Computed values

r²SCAN+rVV10 gives the (100) surface of Al7As5S3 in Pmc21 a surface formation energy of 0.74 J m-2.

r²SCAN+rVV10 gives a (110)-oriented BeMgRh3 surface in Pm-3m, cubic (remark: perhaps lowered by a distortion) a surface formation energy of 1.40 J m-2.

r²SCAN gives a (111)-oriented Cu5O12PbPt2 surface in Pn-3, cubic a surface formation energy of 1.12 J m-2.

r²SCAN gives a (010)-oriented AsH4Si2 surface in Fddd, orthorhombic (remark: may be polar) a surface formation energy of 0.23 J m-2.

r²SCAN gives the (010) surface of Mg2Zn22S23 in Pm a surface formation energy of 0.52 J m-2.

r²SCAN+rVV10 gives a (0001)-oriented Sb2SiTe4 surface in R-3m, rhombohedral a surface formation energy of 0.16 J m-2.

r²SCAN predicts that a (001)-oriented N20TaTi8W11 surface in Pm, monoclinic has a surface formation energy of 2.37 J m-2.

r²SCAN gives the (02-21) surface of K7NaSn8O12 in R3 a surface formation energy of 0.55 J m-2.